According to r²SCAN, LiPrO2 (P21/c) has an elastic tensor component C44 of 47.0 GPa, an elastic tensor component C55 of 62.0 GPa, an elastic tensor component C66 of 75.3 GPa, an elastic tensor component C15 of 28.9 GPa, an elastic tensor component C25 of -10.1 GPa and an elastic tensor component C35 of -12.9 GPa. At the r2SCAN+rVV10 level, monoclinic Sr6PN2I3 (C2/m) shows a mh* (6° from a) of 6.5 m₀, a hole mass along the b-axis of 6.8 m₀ and a mh* (6° from c*) of 44 m₀. According to r²SCAN, Ba3Am2O7 (I4/mmm) has a D(EF) with spin-orbit interaction of 0.16 per eV per atom. At the HSE level, monoclinic YLa2B10O19 (C2) shows a computed VBM–CBM gap of 0.4 eV. According to HSE, monoclinic Li2MnCO7P (P2_1/m) has a computed VBM–CBM gap of 2.8 eV. According to r²SCAN, SrTi2Sb2O (P4/mmm) has a mean atoms-in-molecules (AIM) charge on Sr of 1.44 e, a mean atoms-in-molecules (AIM) charge on Ti of 1.44 e, a mean atoms-in-molecules (AIM) charge on Sb of -1.46 e and a mean atoms-in-molecules (AIM) charge on O of -1.39 e. According to r²SCAN, tetragonal Pd6TiY (P4/mmm) has a free-carrier plasma frequency of 3.72 eV, a r.m.s. Fermi speed of 6.12 ×10⁵ m/s, a λ × ρ0 of 23.4 ×10⁻¹⁶ Ω m², a ħω_p,min of 3.70 eV, a ħω_p (max) of 3.74 eV and a resistivity × MFP along the best axis of 22.8 ×10⁻¹⁶ Ω m². At the r2SCAN+rVV10 level, orthorhombic MgY2Se4 (Pnma) shows a nearest-neighbour Mg–Se distance of 2.50 angstrom and a nearest-neighbour Y–Se distance of 2.82 angstrom.